Rh2Sn3Si (space group Fmm2) was studied in PBEsol+DMFT, where its theoretical E_gap equals 0.00 eV.